{"formula": "Sc2AuGe3", "sg": "P3m1", "xc": "GGA-PBEsol", "volume per atom [Å³ per atom]": 17.8}
{"formula": "InAl4BP6", "sg": "Cm", "xc": "r²SCAN", "volume per atom [Å³ per atom]": 19.8}
{"formula": "PtAuAs2", "sg": "P-3m1", "xc": "HSE06", "volume per atom [Å³ per atom]": 19.1}
{"formula": "FeCoF6", "sg": "R-3", "xc": "r²SCAN+rVV10", "volume per atom [Å³ per atom]": 11.8}